When hexagonal TaVS₄ (space group P6̄m2, no. 187) is calculated with PBE+D3(BJ), the unit-cell parameter a is 3.234 angstrom and the cell parameter along the c axis is 11.79 angstrom. When Zn substituting for Ni in CoNiAl3 (space group R3m) (14.3% Zn) is calculated with PBEsol, the unit-cell parameter a is 2.749 angstrom, the cell parameter along the c axis is 30.83 angstrom, the ⟨d⟩ from the doped site to its 12 NNs is 2.697 angstrom and the lattice volume change on a per-atom basis is 1.335 %. We ran RPBE on a two-dimensional crystal of monoclinic HfTeS₂ (space group P2₁/m, no. 11) (1 layer) (remark: doubtful) and found that its mean density of states in a window of roughly ±0.2 eV centred on EF is 0.127 states/eV per atom. We ran PBEsol on a C-for-N substitution (C_N) (next to 3 Ge and 1 Sn) in orthorhombic SnGe₂N₄ (space group Imma, no. 74) (1 in 16) and found that its total spin moment per cell is 1 Bohr magnetons and its highest spin magnetic moment among all atomic sites is 0.298 Bohr magnetons. We ran PBEsol on NaCl-type neodymium monosulfide and found that its mean density of states in a window of roughly ±0.4 eV centred on EF is 2.992 states/eV per atom, its spin polarization P close to the Fermi level is 89.99 % and its highest spin magnetic moment among all atomic sites is 3.308 Bohr magnetons. When the tetragonal ordered AgIn₀.₅Ga₀.₅Se₂(100) surface (space group I4̄, no. 82) (12.0 Å film) is calculated with PET-OMat-S+D3(BJ) (machine-learned potential), the surface energy per unit area is 0.72 J m-2. When hexagonal TaMoC₂ (space group P6̄m2, no. 187) is calculated with MACE-MPA-0 (machine-learned potential), the lowest zone-centre optic mode frequency (negative when imaginary) is 140.2 cm-1. We ran revPBE on the rhombohedral PtCu₄(101̄1) surface (space group R3̄m, no. 166) (4.5 Å film) (remark: doubtful: it includes the strain energy of another functional's geometry) and found that its surface energy per unit area is 1.73 J m-2.